DFT results

| crystal | space group | system | functional | remark | result | observed |
|---|---|---|---|---|---|---|
| orthorhombic YAgSe2 (yttrium silver selenide) | P2_12_12_1 | - | HSE06 | - | lattice constant a 4.251 Å; lattice constant b 6.851 Å; lattice constant c 13.76 Å; density 5.879 g/cm³; mean distance to the nearest neighbour 2.757 Å; shortest distance between two atoms 2.718 Å | density = 5.79 g/cm³ (orthorhombic, AgErSe2 type, X-ray density) |
| LiNbO3-type ZnTiO3 | R3c | Mg substituting for Ti, 25% Mg | r²SCAN | - | lattice constant a 5.069 Å; lattice constant c 13.88 Å; mean distance from the doped site to its 3 nearest neighbours 2.044 Å; change in volume per atom 0.392 % | - |
| tetragonal Fe-Co-Pt-Ni compound FeCo2Pt5Ni2 | P4/mmm | copper on the cobalt site, 10% Cu doping | r²SCAN | - | lattice constant a 2.704 Å; lattice constant c 18.32 Å; mean distance from the doped site to its 12 nearest neighbours 2.684 Å; change in volume per atom 0.213 % | - |
| monoclinic InGaAlN3 (indium gallium aluminum nitride) | Cc | zinc on the indium site, 1-in-6 replacement | r²SCAN | - | lattice constant a 9.792 Å; lattice constant b 5.638 Å; lattice constant c 5.256 Å; mean distance from the doped site to its 4 nearest neighbours 2.079 Å; change in volume per atom -1.182 % | - |
| Heusler MnCo2Sn | - | silver on the manganese site, 25% Ag doping | PBEsol | - | lattice constant a 5.943 Å; mean distance from the doped site to its 8 nearest neighbours 2.624 Å; change in volume per atom 2.147 % | - |
| famatinite Cu3SbS4 | I-42m | In substituting for Cu (site 2 of 2), 1 in 12 | r²SCAN | - | lattice constant a 5.454 Å; lattice constant c 10.83 Å; mean distance from the doped site to its 4 nearest neighbours 2.487 Å; change in volume per atom 3.939 % | - |
| rutile germanium oxide | P4_2/mnm | boron on the germanium site, 12.5% B doping | r²SCAN | - | lattice constant a 4.452 Å; lattice constant c 2.823 Å; mean distance from the doped site to its 6 nearest neighbours 1.983 Å; change in volume per atom 0.239 % | - |
| rhombohedral In4Ga3P7 (indium gallium phosphide) | R3m | germanium on the phosphorus site (site 7 of 7), 1-in-21 replacement | r²SCAN | - | lattice constant a 4.034 Å; lattice constant c 69.97 Å; mean distance from the doped site to its 4 nearest neighbours 2.565 Å; change in volume per atom 0.463 % | - |
| monoclinic AuAsTe | P2_1/c | - | PBEsol | - | lattice constant a 6.153 Å; lattice constant b 5.794 Å; lattice constant c 8.634 Å; density 8.624 g/cm³; mean distance to the nearest neighbour 2.570 Å; β of the conventional cell 91.73 ° | - |
| monoclinic YScIn2N4 (yttrium scandium indium nitride) | P2/m | - | PBEsol | - | lattice constant a 5.597 Å; lattice constant b 3.333 Å; lattice constant c 5.766 Å | - |
| monoclinic Ca-Mn-Bi compound CaMn2Bi2 | P2_1/m | - | r²SCAN | not the ground state | lattice constant a 7.692 Å; lattice constant b 4.211 Å; lattice constant c 8.127 Å; density 7.219 g/cm³; mean distance to the nearest neighbour 2.938 Å; β of the conventional cell 96.98 ° | - |
| ZrMn2Pd9 | P4/mmm | - | PBEsol | - | lattice constant a 3.903 Å; lattice constant c 11.63 Å | - |